- grain boundary self-diffusion along the (10-13)[1-210] symmetric tilt boundary in hcp Ru: r2SCAN meta-GGA (remark: this method missed its lab check) activation energy including any defect formation (along [1-210]) 2.92 eV, activation energy including any defect formation (along [30-3-2]) 4.60 eV, activation energy in the easiest direction minus the bulk's -2.35 eV